Computed values

When KNa2ErI6 (C2, No. 5) is calculated with r2SCAN+rVV10, with faces that a learned potential relaxed and DFT didn't, the nanoparticle formation energy ΔE_f at a size of 5 nm, using slab models relaxed only with a machine-learned interatomic potential is -1.483 eV per atom.
We ran r2SCAN, with faces that a learned potential relaxed and DFT didn't on bismuth oxytelluride (I4/mmm, No. 139) (face: (0 0 1)) and found that its nanoparticle formation energy ΔE_f at a size of 5 nm, using slab models relaxed only with a machine-learned interatomic potential is -0.862 eV per atom.
We ran r2SCAN, with faces that a learned potential relaxed and DFT didn't on strontium metaborate (Pbcn, No. 60) and found that its nanoparticle formation energy ΔE_f at a size of 5 nm, using slab models relaxed only with a machine-learned interatomic potential is -2.841 eV per atom.
When ScIrAl (Pnma, No. 62) (face: (1 0 1)) is calculated with r2SCAN, with faces that a learned potential relaxed and DFT didn't, the nanoparticle formation energy ΔE_f at a size of 5 nm, using slab models relaxed only with a machine-learned interatomic potential is -0.784 eV per atom.
When Sr16Mn8O29 (P1) is calculated with r2SCAN+U, with faces that a learned potential relaxed and DFT didn't, the nanoparticle formation energy ΔE_f at a size of 5 nm, using slab models relaxed only with a machine-learned interatomic potential is -2.645 eV per atom.
We ran r2SCAN, with faces that a learned potential relaxed and DFT didn't on Ho3ScO6 (R-3) and found that its nanoparticle formation energy ΔE_f at a size of 5 nm, using slab models relaxed only with a machine-learned interatomic potential is -3.765 eV per atom.
When rhombohedral Fe-I boracite (Fe3B7O13I) is calculated with r2SCAN, with faces that a learned potential relaxed and DFT didn't, the nanoparticle formation energy ΔE_f at a size of 5 nm, using slab models relaxed only with a machine-learned interatomic potential is -2.116 eV per atom.
We ran r2SCAN, with faces that a learned potential relaxed and DFT didn't on La4Ir6O19 (I23) and found that its nanoparticle formation energy ΔE_f at a size of 5 nm, using slab models relaxed only with a machine-learned interatomic potential is -1.745 eV per atom.